First-principles data

formula; case; theory; remark; ¹¹⁹Sn isotropic hyperfine parameter [MHz]; ¹¹⁹Sn dipolar hyperfine coupling T (A∥ = a_iso + 2T) [MHz]
tetragonal rutile O2Sn; oxygen-site fluorine next to a tin vacancy defect, charge -2, spin 1/2, about C1 symmetry, nucleus: Sn with 6 O at 1.97 to 2.10 Å, 5.05 Å from the atom with the most spin; r²SCAN on HSE06 geometries; the isotropic part lacks core polarization; 26.1; -1.12
Si-I; tin–vacancy pair, charge +1, spin 1/2, about C2h symmetry, nucleus: Sn with 6 Si at 2.87 to 2.89 Å, part of the defect, 2.87 Å from the atom with the most spin; PBEsol on HSE06 geometries; "sensitive to the k-mesh; the isotropic part lacks core polarization"; 168; 3.32